DFT results

amorphous HfO$_2$ with 6.7 OH per 100 Å² of surface, reaction [C2H2N3]* + HfCl4 → Cl* + [C2H2N3]HfCl3* at a full inhibitor layer of 1,2,4-triazole (bound by triazole + OH* → C2H2N3* + H2O; 4.2 per nm²), cell footprint 1.19 nm² | ωB97M-V//r²SCAN+rVV10 (remark: not checked against measurements; one patch of a glass that a learned potential made) | ΔE$_{rxn}$ (separated reactants → adsorbed products) -1.56 eV
clean Ru(0001) surface, reaction HfCl4 → HfCl3* + Cl* at a full inhibitor layer of p-toluidine (bound by toluidine → C7H8N* + ½ H2; 1.9 per nm²), cell footprint 1.57 nm² | rev-vdW-DF2//r²SCAN+rVV10 (remark: not checked against measurements; the inhibitors move aside, over an unknown barrier) | ΔE$_{rxn}$ (separated reactants → adsorbed products) -1.08 eV
amorphous SiO2 with 4.1 OH per nm², reaction O-H* + HfCl4 → O-HfCl3* + HCl at a full inhibitor layer of (dimethylamino)dimethyl(octyl)silane (bound by SiMe2(nOct)(NMe2) + H* → SiC10H23* + C2H7N; 2.8 per nm²), less one molecule per cell,, 1.45 nm² cell | optB88-vdW//r²SCAN+rVV10 (remark: not checked against measurements; one patch of a glass that a learned potential made; the reference layer relaxed to a lower form; the slab has a lower form) | ΔE$_{rxn}$ (separated reactants → adsorbed products) -0.29 eV
bare TiN(100), reaction Mo(CO)6 → Mo(CO)5* + CO* at a full inhibitor layer of pyrrole (bound by pyrrole → C4H4N* + ½ H2; 3.9 per nm²), 1.78 nm² cell | optB88-vdW//r²SCAN+rVV10 (remark: not checked against measurements; the inhibitors move aside, over an unknown barrier) | ΔE$_{rxn}$ (separated reactants → adsorbed products) 0.22 eV
clean Cu(110) surface, reaction C4H9S* → C4H9* + S* at a full inhibitor layer of butanethiol (bound by BuSH → C4H9S* + ½ H2; 5.6 per nm²), cell footprint 1.08 nm² | rev-vdW-DF2//r²SCAN+rVV10 (remark: r2SCAN+rVV10 missed its lab check on layers' densities and losses; a surface atom is also pulled from its site; other bonds change too; the products may lie far above their lowest places) | heat of reaction at the DFT energy level (ΔE), to adsorbed products 0.34 eV
(2×1)-reconstructed Si(100) with each dimer capped by one OH and one H (OH groups all on the same side of the row), reaction Si-H* + MoCl5 → Si-Cl* + MoHCl4, cell footprint 1.18 nm² | r²SCAN+rVV10 (remark: not checked against measurements) | ΔE$_{rxn}$ (separated reactants → adsorbed products) -0.79 eV | reaction energy between isolated reactants and isolated products -0.19 eV | desorption energy E$_{des}$ of the gas-phase product 0.60 eV
bare W(110), reaction [C4H9S]* + Mo(C6H6)2 → [C4H9S]Mo(C6H6)* + C6H6 at a full inhibitor layer of butanethiol (bound by BuSH → C4H9S* + ½ H2; 6.1 per nm²), less one molecule per cell,, 1.48 nm² cell | r²SCAN+rVV10 (remark: not checked against measurements; a spectator ligand has slipped on or left its metal; a structure isn't fully relaxed; the reference layer relaxed to a lower form) | ΔE$_{rxn}$ (separated reactants → adsorbed products) 0.82 eV
bare Rh(111), reaction RuO4 → RuO3* + O*, 0.99 nm² cell | RPBE//r²SCAN+rVV10 (remark: not checked against measurements; its electronic state is in doubt; r2SCAN+rVV10's magnetism here may be an artefact) | energy change from isolated reactants to adsorbed products, surface annealed -1.92 eV